DFT results

Within r²SCAN, an O atom (bonded to 2 In and 1 Zn; 2.53 Å from the defect) at interstitial H (charge -1; as H on metal; nearest metals Zn at 1.6 Å, Zn at 1.7 Å, Ga at 2.7 Å, Zn at 3.1 Å and In at 3.1 Å) in InGaZnO4 (amorphous, low density, 5.24 g/cm³) (remark: such values missed their lab check; a learned potential made the glass; usually not the lowest form at this charge) is found to have a ¹⁷O quadrupolar coupling constant C_Q of 6.24 MHz and a quadrupolar asymmetry parameter η_Q of 0.13.